Simulation summary

| formula | symmetry | functional | D(E$_F$) [per eV per atom] |
|---|---|---|---|
| MgTiAu2 | Pmmm | DFT (r2SCAN) | 0.52 |
| KPtCl$_6$ | #15 | r2SCAN+rVV10 | 0.54 |